Task: estimate the PBEsol+SOC result for Li substituting for Mo in 2H-MoS2 in P63/mmc (1 in 8) (remark: doubtful).
Answer: net spin magnetic moment per cell 0.313 Bohr magnetons, largest local magnetic moment (spin contribution) 0.072 Bohr magnetons and maximum on-site orbital magnetic moment (absolute value) 0.017 Bohr magnetons

Task: estimate the LDA result for neutral v_Cl (site 4 of 6) in SbBrCl3 in P1 (supercell of 30 atoms).
Answer: net spin magnetic moment per cell 1 Bohr magnetons and largest local magnetic moment (spin contribution) 0.247 Bohr magnetons

Q: What does r2SCAN give for Pr_La in lanthanum stannate (La2Sn2O7) in Fd-3m (1 in every 8 substituted) (remark: doubtful: the cell isn't fully relaxed)?
A: The net spin magnetic moment per cell is 2 Bohr magnetons and the largest local magnetic moment (spin contribution) is 1.887 Bohr magnetons.

Task: estimate the r2SCAN result for Na_Ge in alpha-quartz germanium dioxide (1 in every 9 substituted).
Answer: net spin magnetic moment per cell 1 Bohr magnetons and largest local magnetic moment (spin contribution) 0.745 Bohr magnetons

Task: estimate the N12 result for Bi_Pb in MgPbSn2Te4 in P2/m (1 in every 4 substituted) (remark: doubtful).
Answer: net spin magnetic moment per cell 0.064 Bohr magnetons and largest local magnetic moment (spin contribution) 0.014 Bohr magnetons

Q: What does HSE06 give for neutral v_In in InAlO2 in R-3m (supercell of 28 atoms) (remark: doubtful)?
A: The net spin magnetic moment per cell is 0.500 Bohr magnetons and the largest local magnetic moment (spin contribution) is 0.041 Bohr magnetons.

Q: What does r2SCAN give for Sb_Se in Mg3CdSe4 in P-43m (1 in every 16 substituted)?
A: The net spin magnetic moment per cell is 1 Bohr magnetons and the largest local magnetic moment (spin contribution) is 0.316 Bohr magnetons.

Q: What does r2SCAN+rVV10 give for Br_O (site 2 of 3) in WAlO4 in C2/m (1 in every 24 substituted)?
A: The net spin magnetic moment per cell is 1 Bohr magnetons and the largest local magnetic moment (spin contribution) is 0.179 Bohr magnetons.

Q: What does mTASK give for neutral Li_i in KBaVF6 in P3m1 (supercell of 27 atoms)?
A: The net spin magnetic moment per cell is 7 Bohr magnetons and the largest local magnetic moment (spin contribution) is 2.422 Bohr magnetons.

Task: estimate the HISS result for Cd_V (site 2 of 2) in V2TiMoS8 in Pmm2 (1 in every 4 substituted).
Answer: net spin magnetic moment per cell 5.222 Bohr magnetons and largest local magnetic moment (spin contribution) 1.124 Bohr magnetons

Q: What does HSE06 give for neutral Mg_Hf in MgY2HfO6 in R3 (supercell of 40 atoms)?
A: The net spin magnetic moment per cell is 2 Bohr magnetons.

Task: estimate the r2SCAN result for Si substituting for B in a sheet of BSe (1 in 32).
Answer: net spin magnetic moment per cell 1 Bohr magnetons and largest local magnetic moment (spin contribution) 0.065 Bohr magnetons

Task: estimate the PBEsol result for neutral v_Sc (site 1 of 4) in YSc4InN6 in P3m1 (supercell of 36 atoms) (remark: doubtful: the moment doesn't fit the electron count, so bands are partly filled on this k-mesh).
Answer: net spin magnetic moment per cell 1.839 Bohr magnetons and largest local magnetic moment (spin contribution) 0.364 Bohr magnetons

Q: What does LDA give for neutral Ag_Se (next to 1 Ag, 2 Na and 3 Y) in NaY2AgSe4 in P2/m (supercell of 32 atoms) (remark: doubtful: the moment doesn't fit the electron count, so bands are partly filled on this k-mesh)?
A: The net spin magnetic moment per cell is 0.548 Bohr magnetons and the largest local magnetic moment (spin contribution) is 0.121 Bohr magnetons.

Q: What does TM give for Pt substituting for Nb in Sr2AlNbO6 in Fm-3m (1 in 4)?
A: The net spin magnetic moment per cell is 0.999 Bohr magnetons and the largest local magnetic moment (spin contribution) is 0.353 Bohr magnetons.

Task: estimate the HSEsol result for neutral v_Sb (next to 4 Ga) in Ga5Al2As5Sb2 in Cm (supercell of 42 atoms) (remark: doubtful).
Answer: net spin magnetic moment per cell 1 Bohr magnetons

Task: estimate the r2SCAN+rVV10 result for C_N (6-fold site) in Ba2VN3 in Cmcm (1 in every 18 substituted).
Answer: net spin magnetic moment per cell 1 Bohr magnetons and largest local magnetic moment (spin contribution) 0.363 Bohr magnetons

Q: What does AM05 give for Pb_Tl in NaTlO in Pmmn (1 in every 8 substituted) (remark: doubtful: the moment doesn't fit the electron count, so bands are partly filled on this k-mesh)?
A: The net spin magnetic moment per cell is 0.557 Bohr magnetons and the largest local magnetic moment (spin contribution) is 0.137 Bohr magnetons.

Q: What does r2SCAN+rVV10 give for Pb substituting for La in hexagonal La2O3 in P-3m1 (1 in 18)?
A: The net spin magnetic moment per cell is 1 Bohr magnetons and the largest local magnetic moment (spin contribution) is 0.148 Bohr magnetons.

Task: estimate the r2SCAN result for Pb_Nb in rhombohedral potassium niobate (1 in every 7 substituted).
Answer: net spin magnetic moment per cell 1 Bohr magnetons and largest local magnetic moment (spin contribution) 0.089 Bohr magnetons

Task: estimate the HSE06 result for neutral v_S (site 6 of 8) in ZrNb2MoS8 in P3m1 (supercell of 36 atoms).
Answer: net spin magnetic moment per cell 7.538 Bohr magnetons and largest local magnetic moment (spin contribution) 0.596 Bohr magnetons

Q: What does DSH give for Sb_S (next to 3 Cd and 1 Mg) in Mg2Cd3HgS6 in Cm (1 in every 18 substituted)?
A: The net spin magnetic moment per cell is 1 Bohr magnetons and the largest local magnetic moment (spin contribution) is 0.331 Bohr magnetons.

Q: What does PBEsol give for Fe_Ir in IrTe6I3 in R-3c (1 in every 4 substituted)?
A: The net spin magnetic moment per cell is 1 Bohr magnetons and the largest local magnetic moment (spin contribution) is 1.452 Bohr magnetons.

Q: What does PBEsol give for a neutral Al-on-P antisite (next to 1 Al and 3 In) in In2Al3P4Sb in Cm (30-atom cell) (remark: doubtful: the moment doesn't fit the electron count, so bands are partly filled on this k-mesh)?
A: The net spin magnetic moment per cell is 0.666 Bohr magnetons and the largest local magnetic moment (spin contribution) is 0.100 Bohr magnetons.